Q: What does r2SCAN ΔSCF on r2SCAN+rVV10 geometries give for a surface Al atom (bonded to 3 N and F; 1.8 Å below the adsorbate-free surface's top heavy atom; one of 2 alike) beside intact adsorbed NH3 on AlN(0001), with three F for every four top Al atoms (coverage 1.00 per nm²) (remark: its lab check passed, but had no case like this; the slab has an unscreened polarization field; a bond of the surface opens)?
A: The Al 2p3/2 final-state shift vs. the substrate line is 0.30 eV.